DFT results

r2SCAN+rVV10 run on C34H20CaO8 (P-1) finished: 1s orbital population per H atom (occupied states) = 0.7, mean energy of the filled hydrogen 1s states measured from the valence band edge = -5.84 eV, 2p orbital population per C atom (occupied states) = 2.7, mean energy of the filled carbon 2p states measured from the valence band edge = -4.74 eV, 2p orbital population per O atom (occupied states) = 4.7, mean energy of the filled oxygen 2p states measured from the valence band edge = -3.63 eV
r²SCAN run on VPt9Al2 (#123) finished: 3d orbital population per V atom (occupied states) = 3.7, occupied V 3d band center relative to the Fermi level = -2.37 eV, 5d orbital population per Pt atom (occupied states) = 8.9, occupied Pt 5d band center relative to the Fermi level = -3.76 eV, 3p orbital population per Al atom (occupied states) = 2.1, occupied Al 3p band center relative to the Fermi level = -5.12 eV
r²SCAN run on Pb5Bi17O23(PO4)5 (#8) finished: 6s orbital population per Pb atom (occupied states) = 1.9, mean energy of the filled lead 6s states measured from the valence band edge = -5.13 eV, 6p orbital population per Pb atom (occupied states) = 0.9, mean energy of the filled lead 6p states measured from the valence band edge = -2.80 eV, 6s orbital population per Bi atom (occupied states) = 1.7, mean energy of the filled bismuth 6s states measured from the valence band edge = -8.26 eV
r²SCAN run on Hf4AuPN2 (#187) finished: 5d orbital population per Hf atom (occupied states) = 2.8, occupied Hf 5d band center relative to the Fermi level = -3.36 eV, 5d orbital population per Au atom (occupied states) = 9.5, occupied Au 5d band center relative to the Fermi level = -4.84 eV, 3p orbital population per P atom (occupied states) = 3.7, occupied P 3p band center relative to the Fermi level = -3.70 eV
r²SCAN run on BaPd (#62) finished: 5p orbital population per Ba atom (occupied states) = 6.0, occupied Ba 5p band center relative to the Fermi level = -13.72 eV, 4d orbital population per Pd atom (occupied states) = 9.7, occupied Pd 4d band center relative to the Fermi level = -2.34 eV
r²SCAN run on HfPtCu (#107) finished: 5d orbital population per Hf atom (occupied states) = 3.1, occupied Hf 5d band center relative to the Fermi level = -3.24 eV, 5d orbital population per Pt atom (occupied states) = 8.9, occupied Pt 5d band center relative to the Fermi level = -3.95 eV, 3d orbital population per Cu atom (occupied states) = 9.7, occupied Cu 3d band center relative to the Fermi level = -3.35 eV
r²SCAN run on CeCoGa5 (#123) finished: 4s orbital population per Ga atom (occupied states) = 1.1, occupied Ga 4s band center relative to the Fermi level = -6.18 eV, 4p orbital population per Ga atom (occupied states) = 1.9, occupied Ga 4p band center relative to the Fermi level = -3.22 eV
r2SCAN+U run on SnV3O8 (#8) finished: 2p orbital population per O atom (occupied states) = 4.9, mean energy of the filled oxygen 2p states measured from the valence band edge = -4.31 eV
r2SCAN+rVV10 run on Tl3I2Br (Immm) finished: 6s orbital population per Tl atom (occupied states) = 2.0, mean energy of the filled thallium 6s states measured from the valence band edge = -4.20 eV, 6p orbital population per Tl atom (occupied states) = 0.9, 5p orbital population per I atom (occupied states) = 5.2, mean energy of the filled iodine 5p states measured from the valence band edge = -1.73 eV, 4p orbital population per Br atom (occupied states) = 5.4
r2SCAN+U run on CuSeO4·H2O (#2) finished: 2p orbital population per O atom (occupied states) = 4.9, mean energy of the filled oxygen 2p states measured from the valence band edge = -2.92 eV
r²SCAN run on Cs3AlF6 (caesium hexafluoroaluminate) (#148) finished: 5p orbital population per Cs atom (occupied states) = 5.9, mean energy of the filled cesium 5p states measured from the valence band edge = -4.93 eV, 3p orbital population per Al atom (occupied states) = 0.5, mean energy of the filled aluminum 3p states measured from the valence band edge = -2.46 eV, 2p orbital population per F atom (occupied states) = 5.8, mean energy of the filled fluorine 2p states measured from the valence band edge = -1.09 eV
r²SCAN run on Rh4Pt3 (#44) finished: 4d orbital population per Rh atom (occupied states) = 8.1, occupied Rh 4d band center relative to the Fermi level = -2.97 eV, 5d orbital population per Pt atom (occupied states) = 8.9, occupied Pt 5d band center relative to the Fermi level = -3.79 eV
r²SCAN run on ZrIn3 (#221) finished: 4d orbital population per Zr atom (occupied states) = 3.2, occupied Zr 4d band center relative to the Fermi level = -2.36 eV, 5s orbital population per In atom (occupied states) = 1.1, occupied In 5s band center relative to the Fermi level = -6.10 eV, 5p orbital population per In atom (occupied states) = 2.0, occupied In 5p band center relative to the Fermi level = -3.94 eV
r²SCAN run on Pb3(PO4)2 (trilead bis(orthophosphate)) (#15) finished: 6s orbital population per Pb atom (occupied states) = 1.9, mean energy of the filled lead 6s states measured from the valence band edge = -5.04 eV, 6p orbital population per Pb atom (occupied states) = 0.9, mean energy of the filled lead 6p states measured from the valence band edge = -3.39 eV, 3p orbital population per P atom (occupied states) = 1.0, mean energy of the filled phosphorus 3p states measured from the valence band edge = -5.00 eV
r²SCAN run on Y2Cu3Si (Pmm2) finished: 4d orbital population per Y atom (occupied states) = 2.2, occupied Y 4d band center relative to the Fermi level = -2.37 eV, 3d orbital population per Cu atom (occupied states) = 9.7, occupied Cu 3d band center relative to the Fermi level = -3.31 eV, 3p orbital population per Si atom (occupied states) = 3.3, occupied Si 3p band center relative to the Fermi level = -2.75 eV
r²SCAN run on V2WRh9 (#166) finished: 3d orbital population per V atom (occupied states) = 3.8, occupied V 3d band center relative to the Fermi level = -2.39 eV, 5d orbital population per W atom (occupied states) = 4.7, occupied W 5d band center relative to the Fermi level = -3.61 eV, 4d orbital population per Rh atom (occupied states) = 8.2, occupied Rh 4d band center relative to the Fermi level = -3.33 eV
r2SCAN+rVV10 run on Sr2PbSe3 (#71) finished: 6s orbital population per Pb atom (occupied states) = 2.0, mean energy of the filled lead 6s states measured from the valence band edge = -6.83 eV, 6p orbital population per Pb atom (occupied states) = 1.6, 4p orbital population per Se atom (occupied states) = 5.2, mean energy of the filled selenium 4p states measured from the valence band edge = -1.55 eV
r²SCAN run on Ba3ScAl2O8 (#12) finished: 5p orbital population per Ba atom (occupied states) = 5.9, mean energy of the filled barium 5p states measured from the valence band edge = -10.41 eV, 3d orbital population per Sc atom (occupied states) = 1.2, mean energy of the filled scandium 3d states measured from the valence band edge = -2.24 eV, 3p orbital population per Al atom (occupied states) = 0.7, mean energy of the filled aluminum 3p states measured from the valence band edge = -2.57 eV
r²SCAN run on Cu4TeSe5 (#59) finished: 4p orbital population per Se atom (occupied states) = 4.4, occupied Se 4p band center relative to the Fermi level = -3.61 eV
r2SCAN+rVV10 run on K4LaAc3Se8 (#166) finished: 3p orbital population per K atom (occupied states) = 6.0, mean energy of the filled potassium 3p states measured from the valence band edge = -12.66 eV, 5d orbital population per La atom (occupied states) = 1.7, 4f orbital population per La atom (occupied states) = 0.2, mean energy of the filled lanthanum 4f states measured from the valence band edge = -0.50 eV, 6d orbital population per Ac atom (occupied states) = 1.8
r²SCAN run on Y3IrPd2Al3 (#189) finished: 3p orbital population per Al atom (occupied states) = 2.2, occupied Al 3p band center relative to the Fermi level = -2.84 eV
r²SCAN run on Y3Rh5Si2 (P4/mbm) finished: 4d orbital population per Y atom (occupied states) = 2.0, occupied Y 4d band center relative to the Fermi level = -2.60 eV, 4d orbital population per Rh atom (occupied states) = 8.4, occupied Rh 4d band center relative to the Fermi level = -2.90 eV, 3p orbital population per Si atom (occupied states) = 2.7, occupied Si 3p band center relative to the Fermi level = -4.47 eV
r²SCAN run on Mg3ZnO4 (#215) finished: 3d orbital population per Zn atom (occupied states) = 10, mean energy of the filled zinc 3d states measured from the valence band edge = -3.81 eV, 2p orbital population per O atom (occupied states) = 5.5, mean energy of the filled oxygen 2p states measured from the valence band edge = -1.57 eV
r²SCAN run on RbSmP4O12 (#15) finished: 2p orbital population per O atom (occupied states) = 5.0, mean energy of the filled oxygen 2p states measured from the valence band edge = -2.79 eV
r²SCAN run on BiRuSbO6 (#163) finished: 6s orbital population per Bi atom (occupied states) = 1.8, mean energy of the filled bismuth 6s states measured from the valence band edge = -9.74 eV, 6p orbital population per Bi atom (occupied states) = 1.2, mean energy of the filled bismuth 6p states measured from the valence band edge = -5.56 eV, 4d orbital population per Ru atom (occupied states) = 5.9, mean energy of the filled ruthenium 4d states measured from the valence band edge = -3.84 eV
r2SCAN+rVV10 run on C8H3Cl2CuNO4 (#14) finished: 2p orbital population per N atom (occupied states) = 3.7, mean energy of the filled nitrogen 2p states measured from the valence band edge = -3.97 eV, 1s orbital population per H atom (occupied states) = 0.6, mean energy of the filled hydrogen 1s states measured from the valence band edge = -5.46 eV, 3p orbital population per Cl atom (occupied states) = 5.0, mean energy of the filled chlorine 3p states measured from the valence band edge = -3.41 eV
r2SCAN+rVV10 run on AgRuH2Cl8 (P-1) finished: 3p orbital population per Cl atom (occupied states) = 5.3, mean energy of the filled chlorine 3p states measured from the valence band edge = -2.73 eV
r²SCAN run on Ca5Sn3H (#140) finished: 5s orbital population per Sn atom (occupied states) = 1.7, occupied Sn 5s band center relative to the Fermi level = -6.72 eV, 5p orbital population per Sn atom (occupied states) = 4.1, occupied Sn 5p band center relative to the Fermi level = -1.28 eV, 1s orbital population per H atom (occupied states) = 1.6, occupied H 1s band center relative to the Fermi level = -4.04 eV
r²SCAN run on KHgBC3N3Cl (#14) finished: 3p orbital population per K atom (occupied states) = 6.0, mean energy of the filled potassium 3p states measured from the valence band edge = -11.14 eV, 5d orbital population per Hg atom (occupied states) = 9.9, mean energy of the filled mercury 5d states measured from the valence band edge = -4.92 eV, 2p orbital population per B atom (occupied states) = 2.5, mean energy of the filled boron 2p states measured from the valence band edge = -4.66 eV
r²SCAN run on Mg8PdIn2 (#139) finished: 4d orbital population per Pd atom (occupied states) = 9.7, occupied Pd 4d band center relative to the Fermi level = -3.49 eV, 5s orbital population per In atom (occupied states) = 1.7, occupied In 5s band center relative to the Fermi level = -5.76 eV, 5p orbital population per In atom (occupied states) = 3.8, occupied In 5p band center relative to the Fermi level = -2.46 eV
r2SCAN+rVV10 run on Tl2In2Se3 (#12) finished: 6s orbital population per Tl atom (occupied states) = 1.9, occupied Tl 6s band center relative to the Fermi level = -5.61 eV, 6p orbital population per Tl atom (occupied states) = 0.9, 5s orbital population per In atom (occupied states) = 1.1, occupied In 5s band center relative to the Fermi level = -6.35 eV, 5p orbital population per In atom (occupied states) = 1.7
r²SCAN run on half-Heusler GdAuPb finished: 6s orbital population per Pb atom (occupied states) = 1.6, occupied Pb 6s band center relative to the Fermi level = -9.02 eV, 6p orbital population per Pb atom (occupied states) = 3.0, occupied Pb 6p band center relative to the Fermi level = -2.48 eV